the gas-phase reaction Hf(iPr)(OMe)3 → Hf(OMe)3 + iPr
functional: PBE0-D3(BJ)
interatomic distance from hafnium to the carbon atom of the leaving ligand in the reactant: 2.228 Å
total Wiberg-Mayer bond index to the leaving ligand: 0.79
k_rel (relaxed force constant) of the bond undergoing dissociation: 183 N/m
sum of Bader atomic charges over the leaving ligand in the reactant: -0.55 e
non-ZPE-corrected dissociation energy to fragments in their unrelaxed geometries: 321 kJ/mol